Simulation summary

| crystal | system | theory | remark | segregation energy at the most favorable segregation site, referenced to the lowest-energy bulk W site (negative means segregation is favorable) [eV] |
|---|---|---|---|---|
| Ru solute at the Σ9 (114)[1-10] STGB in bcc W | solute coverage of 1.17 nm⁻² | r2SCAN | this method missed its lab check | -1.51 |